We ran one-shot HSE06 on r²SCAN+rVV10 orbitals and geometries on a free-standing (110) film of 8 cation layers cut from monoclinic (P21/c) ZrO2 (with 2 × (O replaced by 2 F) on each face per 39 Å² cell) (remark: not checked against measurements; the k-mesh can miss a band edge) and found that its mean electron affinity χ of the two faces, referenced to the bulk conduction band minimum is 5.08 eV.

When HCl-induced Hf–N bond rupture in the oxidized hafnium nitride surface model Hf(OH)3-NH2 under aqueous conditions (3 further explicit waters, etchant at 1 mol/L, its parts already together, a path on which the metal first binds the new group) is calculated with ωB97M-V/C-PCM//B3LYP-D4 (remark: this method missed its lab check; includes the metal's uptake of water; the metal may hold too few waters), the reactant-complex free energy at 25 °C, referenced to the free reactants is -209.7 kJ/mol, the Gibbs free energy of the first transition state (Hf-Cl bond formation) relative to the separated reactants at 25 °C is -174.4 kJ/mol, the G_rel of the intermediate after coordination of a new non-water ligand to the metal and before bond cleavage (25 °C, reference: separated reactants) is -213.9 kJ/mol, the relative Gibbs energy of TS2 (Hf-N cleavage and H transfer, 25 °C, separated reactants = 0) is -147.7 kJ/mol and the relative Gibbs energy of the post-reaction complex (25 °C, separated reactants as zero) is -212.2 kJ/mol.

When an O atom (bonded to 2 Ga and 1 Zn; 2.99 Å from the defect) at an O vacancy holding one H (charge -1; as H on metal; the missing O was bonded to 2 In and 2 Zn; nearest metals Zn at 2.0 Å, In at 2.3 Å, In at 2.4 Å, Ga at 2.5 Å and Zn at 2.6 Å) in amorphous InGaZnO_x (In/Ga/Zn molar ratio 3/1/1) is calculated with r2SCAN (remark: not checked against measurements; a learned potential made the glass; it may ionize in a larger cell; metals trap two of the electrons, and in HSE06 such forms are almost never as stable as charge +1; without the cell's charged background, about 0.2 eV higher per unit of positive charge; with the core hole its sign may differ), the ΔE_B(O 1s, initial state) with respect to the pristine-film O average is 0.03 eV and the defect-induced initial-state shift in the O 1s binding energy of the same atom is -0.13 eV.

When SiH3Cl* → SiH2Cl* + H* on the Ni/Si-terminated NiSi(010) surface (lattice parameters b < a < c) is calculated with rev-vdW-DF2, the d(Si–H) at the transition state for the bond being cleaved is 2.23 Å, the ν_imag of the transition state (magnitude, slab frozen) is 435 cm⁻¹, the net Bader charge on the adsorbate in the activated complex is -0.09 e and the E_ZPE(TS) − E_ZPE(IS) is -0.05 eV.

We ran LAK on r²SCAN geometries on an O atom (bonded to 2 In and 2 Zn; 3.35 Å from the defect) at interstitial H (charge +1; as a hydroxyl; nearest metals Zn at 2.3 Å, Zn at 2.5 Å, In at 2.7 Å, Zn at 2.7 Å and In at 2.9 Å) in amorphous In-Zn oxide (In:Zn = 1:1) (remark: such values missed their lab check; a learned potential made the glass; includes a lasting rearrangement of the glass) and found that its C_Q(¹⁷O) is 2.07 MHz.

When MoP2 (molybdenum diphosphide) (Cmc21) (r2SCAN structure, axes a < c < b) is calculated with PBEsol, the ⟨v_F⟩ is 4.19 ×10⁵ m/s.

When layered hexagonal AlN doped with 25 cat% In, held flat (stress-free, one quasi-random Al36In12N48 cell) is calculated with r²SCAN+rVV10 (remark: not checked against measurements), the ΔE vs. wurtzite (B4) is 331.4 meV per formula unit.

We ran scalar-relativistic MP2 on an isolated pair of neutral Zr and Rh atoms (lowest electronic state found, spin-unrestricted) (remark: unlike r2SCAN's) and found that its N_α − N_β at R = 0.45 Å is 1 and its N_α − N_β at R = 0.5 Å is 1.

We ran HISS on near-interface W_In plus H in an a-HfO2/a-In3GaZn2O8 stack (6.6 Å into the amorphous In3GaZn2O8 from interface 1) (remark: one site in one model; not checked against measurements) and found that its passivation reaction energy at the midgap Fermi level of amorphous In3GaZn2O8, chemical potential set by H2 molecules (negative if exothermic) is -1.48 eV.

We ran DD-PBE0 on r²SCAN geometries on interstitial Zn in amorphous TiO2 (charge +2, mean over cells) (remark: not checked against measurements; a learned potential made the glass) and found that its E_m (10 Å, from lowest-energy site) is 2.03 eV.

When an O atom (bonded to 2 In and 2 Zn; 3.75 Å from the defect) at an O vacancy (charge +2; the missing O was bonded to 1 In, 1 Ga and 1 Zn; nearest metals In at 2.6 Å, Zn at 2.9 Å and Zn at 3.4 Å) in amorphous InGaZnO4 of low density (5.24 g/cm³) is calculated with r2SCAN (remark: not checked against measurements; a learned potential made the glass; includes a lasting rearrangement of the glass; without the cell's charged background, about 0.2 eV higher per unit of positive charge; with the core hole its sign may differ), the ΔE_B(O 1s, initial state) with respect to the pristine-film O average is -0.03 eV and the defect-induced initial-state shift in the O 1s binding energy of the same atom is 0.07 eV.

When an In atom (bonded to 5 O and 1 H; to 5 O without the defect; 2.17 Å from the defect) at an O vacancy holding one H (charge +1; as H on metal; the missing O was bonded to 4 In; nearest metals In at 2.2 Å, In at 2.2 Å, In at 2.3 Å, In at 2.3 Å and In at 3.4 Å) in amorphous InGaZnO_x (In/Ga/Zn molar ratio 10/1/1) is calculated with r2SCAN (remark: such values missed their lab check, which had only other elements; a learned potential made the glass), the indium-115 quadrupolar coupling C_Q is 233 MHz and the electric-field-gradient (EFG) asymmetry η is 0.71.

When a surface O atom (bonded to H and Si, and to Ga of the adsorbate; donating an H bond to O; level with the adsorbate-free surface's top heavy atom) beside intact adsorbed GaEt3 on OH- and H-passivated Si(100)-2×1 (one of each per dimer, OH lining one side of the row and H the other) (coverage 0.85 per nm²) is calculated with r²SCAN ΔSCF on r²SCAN+rVV10 geometries (remark: its lab check passed, but had no case like this), the binding energy E_b of the oxygen 1s level with respect to the vacuum level of the surface without adsorbates (calibrated to one measured line) is 536.93 eV.

We ran PBEsol ΔSCF on r²SCAN+rVV10 geometries on a Si atom (bonded to 3 H, and to Si and Ti of the surface) of intact adsorbed Si2H6 on bare, unpassivated (001) surface of the C54 polymorph of TiSi2 (coverage 0.64 per nm²) (remark: not checked against measurements; the thin slab distorts; the surface is metastable, as it has a lower form; partly dissociated, with a bond stretched by over 18%; at best metastable, as a reacted form is lower) and found that its ΔBE(Si 2p3/2) vs. Si bonded to 3 H and Si in Si2H6(g) after adding Φ of the adsorbate-free surface is -2.81 eV.

When [Ni(C3H4N2)(OH)(H2O)4]⁺(aq) (octahedral, triplet, ligand bound by 1 ring N, protonated at ring N; ligand, in any protonation state: pyrazole) is calculated with B3LYP-D4/C-PCM with no outer waters, the largest harmonic wavenumber is 3831 cm⁻¹.

We ran r²SCAN+rVV10 on the reaction Zn* + 2 F* + 2 HCl(g) → ZnCl2(g) + 2 HF(g) at the added Zn atom (originally bonded to 5 F) on ZnF2(110) with one added ZnF2 unit (1.65 nm² cell) (remark: this method missed its lab check on which materials etch) and found that its overall reaction energy per atom removed is 1.25 eV.

We ran RPBE + a Boltzmann size-effect model on PdAl (P213) (averaged over orientations, single crystal with fully diffuse surfaces) (remark: not checked against measurements; its bulk resistivity comes from a calculation that missed its lab check; leaves out conduction by topological surface states) and found that its 295 K resistivity of a 5 nm-thick film is 30.8 μΩ·cm, its 295 K resistivity of a 10 nm-thick film is 22.6 μΩ·cm, its 295 K resistivity of a 20 nm-thick film is 18.2 μΩ·cm and its 295 K resistivity of a 50 nm-thick film is 15.4 μΩ·cm.

We ran r²SCAN+rVV10//rev-vdW-DF2 on the reaction Co(iPr-dad)* → Co* + iPr-dad* on Si-terminated CoSi2(111) (iPr-dad: 1,4-diisopropyl-1,4-diazabutadiene) (remark: the same calculation in rev-vdW-DF2 missed its lab check; the saddle has no imaginary mode on a rigid slab; the surface itself rearranges; a much lower path may exist; DFT didn't follow the whole path) and found that its reaction barrier measured from the adsorbed reactant is 1.67 eV.

When the reaction Ru(tmm)* → Ru(CH2C(CH)CH2)* + H* on Ru(10-11) (tmm: trimethylenemethane) is calculated with RPBE//rev-vdW-DF2, the reaction barrier measured from the adsorbed reactant is 0.53 eV.

When vacancy-assisted gold migration in HfN (hafnium nitride) (Fm-3m) (on Hf's site, paired with a vacancy of Hf, rich limits set by the pure elements or spontaneous vacancies, ignoring other compounds) is calculated with r2SCAN (remark: this method missed its lab check; diffusion in real samples may be far faster), the E_a for diffusion, equilibrium c_v, Hf-rich is 4.09 eV and the E_a for diffusion, equilibrium c_v, N-rich is 3.20 eV.

We ran PBEsol on Cu(111) with Mo in a quarter of its top layer (remark: the added element's arrangement is assumed) and found that its ε_d (surface-layer Cu, E_F = 0) is -2.92 eV and its ε_d (surface-layer Mo, E_F = 0) is -0.54 eV.

We ran B2GP-PLYP-D3(BJ)//ωB97X-D3(BJ) on gaseous CBr⁻ (triplet, anion of: bromomethylidyne radical) (remark: the singlet is spin-contaminated, so the true gap is probably about twice this) and found that its relative electronic energy of the singlet (triplet = 0) is 0.41 eV.

When an O atom (bonded to 2 Ga and 1 Zn; 2.90 Å from the defect) at interstitial H (charge -1; as H on metal; nearest metals Zn at 1.5 Å, Zn at 1.9 Å, Zn at 2.3 Å, In at 2.7 Å and Zn at 3.3 Å) in amorphous In-Ga-Zn oxide (In:Ga:Zn = 2:1:2) is calculated with LAK on r²SCAN geometries (remark: such values missed their lab check; a learned potential made the glass; usually not the lowest form at this charge; includes a lasting rearrangement of the glass), the C_Q(¹⁷O) is 3.69 MHz.

When the gas-phase EI fragmentation pathway ReI2 + e⁻ → ReI + I⁺ + 2e⁻ is calculated with r²SCAN-D4//ωB97X-D3(BJ) (remark: not checked against measurements; includes a large, rough spin-orbit shift; a ground state's spin is unsure), the thermochemical reaction threshold ΔE(0 K) is 13.85 eV.

When the gas-phase dissociative ionization e⁻ + Hf(CH2SiMe3)Cl3 → HfCl3 + CH2SiMe3⁺ (rearranged) + 2 e⁻ is calculated with B2GP-PLYP-D3(BJ)//ωB97X-D3(BJ) (remark: not checked against measurements), the thermochemical reaction threshold ΔE(0 K) is 10.08 eV.

When a C atom (bonded to 3 H and C; C-C 1.54 Å; one of 2 alike) of intact adsorbed AlEt3 on amorphous Al2O3 with 7.2 F atoms/nm² (coverage 0.90 per nm²) is calculated with HSE06 ΔSCF on r²SCAN+rVV10 geometries (remark: not checked against measurements; one small patch, and a learned potential made the glass; the surface is metastable, as it has a lower form; partly dissociated, with a bond stretched by over 18%; a bond of the surface opens), the C 1s core-level shift with respect to C bound to 3 H and one C in gas-phase triethylaluminum is 0.05 eV.

When CH3F on the Ru/Si-terminated CsCl-type RuSi(110) surface is calculated with rev-vdW-DF2 (remark: this method missed its lab check), the adsorbate binding energy (negative = attractive) is -0.21 eV and the ΔE_form with CH4, HF and H2 gases as the energy reference is 0.90 eV.

When the fifth transition state in the aqueous cleavage of the Si-N bond of Si(NH2)3-NHSiH3 (a cluster model of silicon nitride) by HF with H3O⁺ (3 further explicit waters, etchant at 1 mol/L, its parts already together, associative path; at this point: H transfer) is calculated with B3LYP-D4/C-PCM, the Si–N(leaving group) distance is 1.952 Å and the imaginary frequency magnitude is 978 cm⁻¹.

When an isolated neutral He–Ir atom pair (lowest electronic state found, head-on collision, by centre-of-mass energy) is calculated with scalar-relativistic MP2 (remark: not checked against measurements; lacks spin-orbit coupling, which matters here), the classical turning point at 1 eV is 1.704 Å, the classical turning point at 3 eV is 1.302 Å, the classical turning point at 10 eV is 1.083 Å, the classical turning point at 30 eV is 0.883 Å and the classical turning point at 100 eV is 0.659 Å.

We ran scalar-relativistic PBE0 on an isolated pair of neutral Ge and Tl atoms (lowest electronic state found, relative to the separate atoms) (remark: not checked against measurements) and found that its potential energy of interaction with the atoms 0.35 Å apart is 8944.3 eV, its potential energy of interaction with the atoms 0.4 Å apart is 6161.5 eV, its potential energy of interaction with the atoms 0.45 Å apart is 4357.9 eV, its potential energy of interaction with the atoms 0.5 Å apart is 3113.2 eV, its potential energy of interaction with the atoms 0.6 Å apart is 1643.2 eV and its potential energy of interaction with the atoms 0.7 Å apart is 934.3 eV.

We ran ωB97M-V//ωB97X-D3(BJ) on the gas-phase dissociation Ta(OMe)4⁺ → Ta(OMe)3⁺ + OCH3 (remark: not checked against measurements) and found that its reaction energy for dissociation at 0 K is 5.02 eV.

We ran HSE06 on a V_N center in wurtzite gallium nitride (P63mc) (in its lowest form at each charge) (remark: not checked against measurements) and found that its trap level E_t − E_v (+1/0) is 3.14 eV, its dε(+1/0)/dP, referenced to the VBM is -4 meV/GPa and its shift per unit pressure of the (+1/0) trap depth measured from the conduction band edge, E_C − E_T is 43 meV/GPa.